PtNiGeSi (P2_1/m), (010) surface plane, 7.1 Å thick film
functional: DFT (LDA)
workfunction: 5.01 eV

AgCd (P-6m2), (11-20) surface plane, 10.5 Å thick film
functional: DFT-PBE
workfunction: 4.16 eV

CuAu-type LiBi, (110) surface plane, 9.4 Å thick film
functional: DFT-PBEsol
workfunction: 3.82 eV

NiClI (R3m), two-dimensional crystal, 1-layer
functional: DFT (LDA)
remark: doubtful
workfunction: 4.89 eV

Pt4InSb (C2/m), (010) surface plane, 5.9 Å thick film
functional: DFT-PBE
workfunction: 4.80 eV

CoBr2, two-dimensional crystal
functional: DFT-PBEsol
workfunction: 5.72 eV

GeGa2Te4, neutral vacant Ga site (site 1 of 2) in a sheet, 28-atom host supercell
functional: DFT-PBE
remark: doubtful
workfunction: 4.21 eV

rock-salt NbC (Fm-3m), (110) surface, 7.9 Å film
functional: DFT-r2SCAN
workfunction: 3.70 eV
experiment: NbC (Fm-3m): work function 3.8 eV

Fe2Ni3 (C2/m), (100) surface plane, 10.8 Å thick film
functional: DFT-PBE
workfunction: 4.54 eV

TiGeSi (C2/c), (100) surface plane, 6.4 Å thick film
functional: DFT-PBEsol
workfunction: 4.32 eV

SnPb2Si3Ge6 (P31m), (10-10) surface plane, 12.4 Å thick film
functional: DFT-PBEsol
workfunction: 3.99 eV

Mg2Sc (P6_3/mmc), (10-10) surface plane, 11.1 Å thick film
functional: AM05
workfunction: 2.82 eV

MgSc2Al, thin (110)-oriented layer, ≈7-Å-thick layer
functional: DFT-PBEsol
workfunction: 4.01 eV

Co2NiSi6 (P-3m1), (11-20) surface plane, 5.6 Å thick film
functional: DFT-PBEsol
workfunction: 4.90 eV

K2Sn2CTe (P3m1), (11-20) surface, 5.7 Å film
functional: DFT-PBEsol
workfunction: 2.11 eV

HfZr2N3 (I4/mmm), (110) surface, 9.1 Å film
functional: DFT-PBEsol
workfunction: 2.20 eV